Computed values

Calculations on the band of the O-H stretch of hydrogen-bonded OH bonded to Si (one mode per cell) at the reacting site before the step Hf-O-H* + Ti(OMe)4 → Hf-O-Ti(OMe)3* + MeOH (earlier: HfCl4 binds at O-H and loses Cl as HCl, then H2O replaces the grafted group's Cl with OH, releasing HCl (three times)) on OH-terminated α-cristobalite SiO₂(101) with 4.9 single Si-OH groups per nm² (cell area 1.6 nm²) with PBEsol (remark: such values missed their lab check in r2SCAN+rVV10) yield a harmonic wavenumber of 3110 cm-1.
Calculations on the band of the wag of BH2 bonded to B and N (the lower in wavenumber of 2 such; 2 modes per cell) at the reacting site after the step N-H* + B2H6 → N-B2H5* + H2 on β-Si₃N₄(0001) with 6.0 NH₂/nm² and 6.0 NH/nm² (cell area 1.5 nm²) with PBEsol (remark: such values missed their lab check in r2SCAN+rVV10; the product may have lower forms) yield a harmonic wavenumber (intensity-weighted mean) of 953 cm-1.
Calculations on the band of the antisymmetric Si-C stretch of CH3 bonded to Si (mixed with the rock of CH3 bonded to Si; the lower in wavenumber of 2 such; one mode per cell) at the reacting site after the step SiMe2(NMe2)2 → SiMe2(NMe2)* + NMe2* on clean α-Al₂O₃(0001) surface (cell area 1.4 nm²) with rev-vdW-DF2 (remark: such values missed their lab check in r2SCAN+rVV10; other bonds also changed, which the equation doesn't show; the product may have lower forms) yield a harmonic wavenumber of 681 cm-1.
Calculations on the band of the O-H stretch of hydrogen-bonded OH bonded to two Hf (the higher in wavenumber of 2 such; one mode per cell) at the reacting site after the step O-H* + Si(nPr)Cl3 → O-Si(nPr)Cl2* + HCl on hydroxylated monoclinic HfO2(-111), with 2.3 terminal OH and 2.3 bridging OH per nm² (1.3 nm² cell) with PBEsol (remark: such values missed their lab check in r2SCAN+rVV10; the product may have lower forms) yield a harmonic wavenumber of 3100 cm-1.
With PBEsol, we obtain for the band of the twist of CH2 bonded to C and N (mixed with the rock of CH3 bonded to C; wag of CH2 bonded to C and N; 6 modes per cell) at the reacting site after the step Si-H* + Hf(NEt2)4 → Si-Hf(NEt2)3* + HNEt2 on Si(100)-(2×1), with one H on each dimer atom (1.2 nm² cell) (remark: the product may have lower forms) a harmonic wavenumber (intensity-weighted mean) of 1261 cm-1.
Calculations on the (C_Si + C_Si) complex in 3C-SiC (F4̄3m) (3C polytype, charge +1, Cs symmetry, local vibrational mode: the 2nd highest of 5) with r2SCAN (remark: may lie within the host's longitudinal optical band) yield a harmonic wavenumber of 984 cm-1.
Calculations on the band of the rock of CH2 bonded to C and two Ru (the 3rd highest in wavenumber of 3 such; one mode per cell) at the reacting site after the step Et* → CH2=CH2* + H* (earlier: Et is adsorbed alone) on bare Ru(0001) (1.0 nm² cell) with rev-vdW-DF2 (remark: such values missed their lab check in r2SCAN+rVV10; the product may have lower forms) yield a harmonic wavenumber of 673 cm-1.
Calculations on the band of the antisymmetric C-H stretch of CH3 bonded to N (3 modes per cell) at the reacting site after the step SiMe3(NMe2) → SiMe3* + NMe2* on (2×1)-O on Mo(110), 0.5 ML, threefold hollow adsorption (cell area 1.1 nm²) with r2SCAN+rVV10 (remark: such values missed their lab check in r2SCAN+rVV10; the product may have lower forms) yield a harmonic wavenumber (intensity-weighted mean) of 3065 cm-1, an anharmonic wavenumber (Morse estimate) of 2926 cm-1 and a harmonic wavenumber with D in place of H of 2271 cm-1.